DFT-HSE06 run on monoclinic HfO₂, substitutional Cd on the Hf site (CdHf), charge -1, spin 1/2, about C1 symmetry, nucleus: Hf with 7 O at 2.08 to 2.16 Å, 2.08 Å from the atom with the most spin (remark: this charge is never the stable one; the isotropic part lacks core polarization) finished: isotropic ¹⁷⁷Hf hyperfine coupling a = -22.0 MHz, axial ¹⁷⁷Hf hyperfine coupling b (A∥ = a + 2b) = 0.57 MHz